DFT results

| Crystal | Symmetry | System | Method | Result |
|---|---|---|---|---|
| ordered Hg₁.₂₅Cd₀.₇₅Se | P3m1, trigonal | - | r2SCAN+rVV10 | width of the hyperbolic range of photon energy 0.11 eV; chroma C* 13; lightness L* 67; redness a* 9; yellowness b* -9; least plasma energy over polarisations 0.61 eV |
| Ga₂O₃ (gallia) | Cc, monoclinic | - | r2SCAN meta-GGA | energy above competing phases 27 meV/atom |
| Nb₂Hf₂C₃ | R3̄m, rhombohedral | - | r2SCAN meta-GGA | volume 13.2 Å³/atom |
| Ir₂SrGe₂ | I4/mmm, tetragonal | wavelength: 532, thickness: 10 | PBEsol, from the optical spectrum | plasma energy of the free electrons 3.98 eV |